DFT results

1. gallium antimonide in F-43m, #216, V_Ga at the Sb core of the 30° Shockley partial dislocation, Burgers vector 1/6⟨112⟩, line along ⟨110⟩, glide plane (111), core structure: glide set, with its core atoms paired along the line, one defect per 17.3 Å of line: dielectric-dependent r2SCAN hybrid on r2SCAN geometries (remark: the same calculation in r2SCAN missed its lab check in Si; includes the potential of a charged line, which depends on the cell; an electronic state is unsure) binding energy to the dislocation (positive if they attract, Fermi level at mid-gap, charge -2 at the core and -3 in the bulk) 1.02 eV
2. isolated Si adatom on Pt(100): transition-state theory on RPBE with r2SCAN+rVV10's prefactor (remark: the same calculation in r2SCAN+rVV10 missed its lab check on barriers) rate per path of hopping in the easiest direction (25 °C) 2.3e-12 s⁻¹, rate per path of hopping in the easiest direction (100 °C) 2e-07 s⁻¹, rate per path of hopping in the easiest direction (250 °C) 0.084 s⁻¹, rate per path of hopping in the easiest direction (400 °C) 110 s⁻¹
3. (0001) surface of β-Si3N4 bearing 6.0 NH2 and 6.0 NH per square nanometer, band of the antisymmetric N-H stretch of hydrogen-bonded NH2 bonded to Si (one mode per cell) at the reacting site after the step N-H* + Si(nPr)(OMe)3 → N-Si(nPr)(OMe)2* + MeOH, cell area 1.5 nm²: GGA-PBEsol (remark: not checked against measurements; the product may have lower forms) infrared intensity (per cell, field normal to the surface) 19 km/mol
4. a-In–Ga–Zn–O with cation ratio In:Ga:Zn = 2:1:3, O atom (bonded to 1 In and 3 Zn; 3.32 Å from the defect) at an O vacancy (charge 0; the missing O was bonded to 1 In, 1 Ga and 2 Zn; nearest metals Zn at 1.6 Å, Zn at 1.6 Å, In at 2.0 Å, Ga at 2.3 Å and Zn at 3.3 Å): HSE06 on r2SCAN geometries (remark: such values missed their lab check; a learned potential made the glass; the sign means little, as η is near 1) quadrupole coupling C_Q of ¹⁷O 2.45 MHz